Computed values

FeCoNi4 (110) surface (space group Pmm2, no. 25), t_film = 8.0 Å by DFT-r2SCAN -> net magnetic moment μ 1.29 μB/atom
CoPt2Cu (110) surface (space group P4/mmm, no. 123), t_film = 3.8 Å by HLE17 -> net magnetic moment μ 0.61 μB/atom
Ru2IrCo4 (space group Cm, no. 8) by DFT-r2SCAN -> net magnetic moment μ 1.19 μB/atom
Mn2ZrWO8 (space group Cmmm), (010) surface, 3.5 Å film by PBEsol+SOC (remark: not the ground state) -> net magnetic moment μ 0.67 μB/atom
CeCoSb2 (space group P4/nmm, no. 129) by DFT-PBEsol -> net magnetic moment μ 0.20 μB/atom
Fe2Ir3RhPt3 (space group Cm, no. 8) by DFT (LDA) (remark: not the ground state) -> net magnetic moment μ 0.59 μB/atom
CdCo2F6 (space group P-31m, no. 162) by DFT-PBEsol -> net magnetic moment μ 0.67 μB/atom
KCoCl3 (space group P63/mmc, no. 194) by SCAN+rVV10 -> net magnetic moment μ 0.60 μB/atom
VSnS3Se (space group Ima2) by DFT-PBEsol -> net magnetic moment μ 0.15 μB/atom
NdCuAl3 (space group I4mm), (100) surface, 6.3 Å film by DFT-PBEsol -> net magnetic moment μ 0.75 μB/atom
HfCrP (space group Pnma, no. 62) by DFT-HSE06 -> net magnetic moment μ 0.98 μB/atom
TaCo6Ga (space group P4/mmm) by AM05 -> net magnetic moment μ 0.67 μB/atom
Sc4Ru3Fe (space group I4/mmm, no. 139) by r²SCAN+rVV10 -> net magnetic moment μ 0.30 μB/atom
VWSn (space group I4/mmm), (110) surface, 8.9 Å film by DFT-r2SCAN -> net magnetic moment μ 0.33 μB/atom
Mn2CoZn (110) surface (space group F-43m, no. 216), t_film = 6.0 Å by DFT-PBEsol (remark: doubtful: the cells may be in different spin or electronic states, so their differences needn't come from the stated change) -> net magnetic moment μ 1.00 μB/atom
Co3Ag2Al (100) surface (space group C2/m, no. 12), t_film = 12.2 Å by SOGGA -> net magnetic moment μ 0.78 μB/atom
HfCoNiIn (space group F-43m), (110) surface, 8.7 Å film by DFT-HSE06 -> net magnetic moment μ 0.29 μB/atom
RhCo (space group P-3m1), (11-20) surface, 7.8 Å film by HISS -> net magnetic moment μ 1.70 μB/atom
NiFe (101) surface (space group I41/amd, no. 141), t_film = 12.5 Å by DFT-HSE06 -> net magnetic moment μ 2.01 μB/atom
CeNi2Ge2 (space group I4/mmm) by optB86b-vdW -> net magnetic moment μ 0.05 μB/atom
YFeGe (space group I4/mmm, no. 139) by DFT-HSE06 -> net magnetic moment μ 0.49 μB/atom
ZrWCoSi2 (100) surface (space group I-4m2, no. 119), t_film = 5.6 Å by BLYP -> net magnetic moment μ 0.07 μB/atom
MnBiSe2Br, (001) film, thickness ≈ 13 Å, Sb substituted for the outermost Bi by DFT (LDA) -> net magnetic moment μ 0.98 μB/atom
Mn2SnF6 (space group P-31m), (11-20) surface, 8.3 Å film by DFT-r2SCAN -> net magnetic moment μ 1.11 μB/atom